DFT results

| compound | space group | theory | incompressibility [GPa] |
|---|---|---|---|
| rhombohedral Mg2Pt3O8 | R-3m | SevenNet-l3i5 (machine-learned potential) | 117 |
| tetragonal Si2CSn | I-42d | LDA | 121 |
| YSc2AlN4 | P2/m | SevenNet-l3i5 (machine-learned potential) | 197 |
| trigonal HfNb2CN2 | P-3m1 | MACE-MPA-0 (machine-learned potential) | 268 |